First-principles data

HSE06 run on alpha-Al2O3, substitutional yttrium impurity at the aluminum site neighboring a substitutional zinc impurity at the aluminum site, charge +2, spin 3/2, about C1 symmetry, nucleus: O with 4 Al at 1.88 to 2.04 Å, 2.45 Å from the atom with the most spin (remark: the ground state is unsure) finished: ¹⁷O principal hyperfine coupling constant (smallest in magnitude) = 1.13 MHz, principal component of A(¹⁷O) with the second-largest magnitude = 1.29 MHz, principal component of A(¹⁷O) with the largest absolute value = -24.4 MHz, core-polarisation term of the isotropic ¹⁷O HFCC = 7.11 MHz